First-principles data

Q: What does r2SCAN on HSE06 geometries give for Os on Ga's site in zinc-blende GaAs (space group F-43m) (charge 0, spin 1/2, about C3v symmetry, nucleus: As with 4 Ga at 2.45 Å, 6.12 Å from the atom with the most spin, mean of 3 alike) (remark: sensitive to the k-mesh; rough, as it's sensitive to the k-mesh)?
A: The quadrupole coupling eQVzz/h of ⁷⁵As is 7.06 MHz.